Computed values

Q: What does HSE06-D3//r2SCAN+rVV10 give for acetic acid adsorbed on bare Si0.5Ge0.5(100), with buckled dimers (p(2×2)) (coverage 0.82 per nm², intact) (remark: the same calculation in r2SCAN+rVV10 missed its lab check; one random arrangement of the alloy)?
A: The adsorption energy (negative if bound) is -1.36 eV.

Q: What does rev-vdW-DF2 give for SiCl₂CH₃ dissociation into CH₃ and SiCl₂ on the Si-terminated (011) surface of MnP-type RhSi (lattice axes b < a < c)?
A: The C-Si bond length in the transition state (breaking bond) is 2.17 Å, the absolute value of the transition-state imaginary frequency, frozen slab is 176 cm⁻¹, the net Bader charge of the adsorbate at the transition state is -0.16 e and the zero-point energy correction to the forward activation energy is -0.03 eV.

Q: What does r2SCAN+rVV10 give for the band of the Si-N stretch of NH bonded to Hf and Si (one mode per cell) at the reacting site after the step N-H* + HfCl4 → N-HfCl3* + HCl on Si(100)-(2×1), with one NH2 and one H on each dimer, and every NH2 on the same side of the row (1.2 nm² cell) (remark: the product may have lower forms)?
A: The avg. bond length (stretching bonds) is 1.734 Å, the Cartesian force constant of the bonded pair projected onto the bond axis is 18.6 eV/Å² and the contribution of the assigned motion to the band is 59 %.

Task: estimate the HSE06 on r2SCAN geometries result for an O atom (bonded to 3 In and 1 Zn; 3.43 Å from the defect) at interstitial H (charge +1; as a hydroxyl; nearest metals In at 2.5 Å, In at 2.6 Å, In at 2.8 Å, Ga at 3.1 Å and In at 3.1 Å) in amorphous mixed oxide of indium, gallium and zinc in the atomic proportions 4:1:1 (remark: such values missed their lab check; a learned potential made the glass).
Answer: C_Q(¹⁷O) -3.33 MHz

Task: estimate the ωB97M-V with measured sublimation enthalpies result for the reaction Ru(cod)(CO)3(g) + 22 O3(g) → Ru(s) + 8 CO2(g) + 3 CO(g) + 22 O2(g) + 6 H2O(g) (cod: 1,5-cyclooctadiene) (remark: this method missed its lab check).
Answer: ΔH(298 K) of reaction -88.27 eV

Q: What does r2SCAN+rVV10 give for perovskite SrTiO3 with 1 La for Sr and 1 Al for Ti in 4 formula units (lowest arrangement found, (001) film at +1% biaxial strain, space group P1) (remark: not checked against measurements; for one orientation of the dopants)?
A: The mean bond distance around Al is 1.931 Å, the shortest Al bond length is 1.914 Å, the CN_eff(Al) is 6, the max. Al displacement from ideal site is 0.01 Å and the max. O displacement from ideal site is 0.29 Å.

Q: What does ωB97M-V//ωB97X-D3(BJ) give for H⁻ formation from gas-phase TaH₂Cl⁻ by neutral loss of TaHCl (remark: not checked against measurements; a ground state's spin is unsure)?
A: The dissociation energy at 0 K is 3.54 eV.

Task: estimate the CCSD(T)//PBE0-D3(BJ) result for the gas-phase reaction NbH3Cp2 → NbH3Cp + Cp (remark: not checked against measurements).
Answer: ΔrH(298 K) 485.0 kJ/mol